- fluorinated (111) surface of cubic bixbyite Y2O3, 3.1 F atoms/nm², reaction YI2* + F* → Y vacancy + YFI2(g) at a top Y atom (originally bonded to 3 O and 3 F), 1.94 nm^2 surface supercell: r2SCAN+rVV10 (remark: not checked against measurements; a state may be metastable) E_des of the etch product 8.50 eV
- α-AlF3(01-12) plus one AlF3 unit, reaction Al(tfac)2* + F* → AlF(tfac)2(g) (tfac = trifluoroacetylacetonate) at the added Al atom (originally bonded to 5 F), 1.92 nm^2 surface supercell: r2SCAN+rVV10 (remark: not checked against measurements) E_des of the etch product 4.08 eV